NbS₂Cl₂ in No. 12 by r²SCAN+rVV10 and r²SCAN → strongest infrared line 233 cm-1, strongest infrared line's intensity 165 km/mol, total infrared intensity 503 km/mol, highest polar longitudinal frequency 595 cm-1
Ag₃PtF₇ in No. 8 by DFT-r2SCAN → strongest infrared line 533 cm-1, strongest infrared line's intensity 278 km/mol, total infrared intensity 1683 km/mol, highest polar longitudinal frequency 588 cm-1